crystal & space group & case & method & result \\
\hline
tetragonal La2Pd4AuSb3 & P-4m2 & - & HSE06 hybrid DFT & D(E) averaged from about 0.4 eV below to about 0.4 eV above EF 0.322 states/eV per atom \\
monoclinic Zr3TiMoC4 & Cm & - & r2SCAN meta-GGA & D(E) averaged from about 0.4 eV below to about 0.4 eV above EF 0.421 states/eV per atom; energy of mixing ΔE_mix (reference states: Ti4MoC4 and Zr4MoC4, both in space group I4/m) 34.37 meV per atom \\
PdTa2Te6 & C2/m & neutral Te vacancy (site 1 of 3), 27-atom cell & optB88-vdW & D(E) averaged from about 0.4 eV below to about 0.4 eV above EF 0.406 states/eV per atom \\
monoclinic Au3In2Sn & P2_1/m & - & HSE06 hybrid DFT & D(E) averaged from about 0.4 eV below to about 0.4 eV above EF 0.271 states/eV per atom \\
triclinic La18Ir3Co2Ni & P-1 & - & DFT (PBEsol) & D(E) averaged from about 0.4 eV below to about 0.4 eV above EF 1.206 states/eV per atom; energy of mixing ΔE_mix (reference states: La6IrCo and La6IrNi, both in space group R-3) -0.129 meV per atom \\
orthorhombic SrCa3MgZn3 & Fmmm & - & WC & D(E) averaged from about 0.4 eV below to about 0.4 eV above EF 0.745 states/eV per atom \\
orthorhombic ZrAuGaSn & Pmmm & Zn(Ga) center, 1 in 8 & HSE06 hybrid DFT & D(E) averaged from about 0.4 eV below to about 0.4 eV above EF 0.340 states/eV per atom \\
trigonal Ta2NbC3 & P-3m1 & neutral V(C) center (site 3 of 3), 48-atom cell & SG4 & D(E) averaged from about 0.4 eV below to about 0.4 eV above EF 0.339 states/eV per atom \\